Simulation summary

According to r2SCAN molecular dynamics, the recoil ejection of CuBr from the surface of initially adsorbate-free Cu(111) slab with Br added at an areal density of 1.5 nm⁻² (kick along the outward normal to the group CuBr as a whole with ligands that it shared with its neighbours, which has 9 Cu-Cu and 2 Br-Cu bonds to the surface and whose Cu lies 2.02 Å below the highest atom, 0.66 nm² cell at 0 K, one trajectory after a recoil of 5.29 eV) has an upward displacement of the CuBr after 217.18 fs of 3.55 Å and an upward displacement of the CuBr after 282.95 fs of 4.02 Å.